Calculated properties

double perovskite Ba2BiO6Y [Fm-3m] / r2SCAN / adhesion work on the Al(001) surface (r2SCAN meta-GGA): 0.96 J/m2
barium yttrium tantalate [I4/m] / r2SCAN / adhesion work on the Al(001) surface (r2SCAN meta-GGA): 1.12 J/m2
barium yttrium niobate [Fm-3m] / r2SCAN / adhesion work on the Al(001) surface (r2SCAN meta-GGA): 0.72 J/m2 / adhesion-to-cohesion ratio for contact with aluminum (001) at the r²SCAN level: 0.34
Ag3O [P-31m] / r2SCAN / adhesion work on the Al(001) surface (r2SCAN meta-GGA): 3.08 J/m2 / interfacial energy with Al(001) (r2SCAN): -1.13 J/m2 / adhesion-to-cohesion ratio for contact with aluminum (001) at the r²SCAN level: 1.43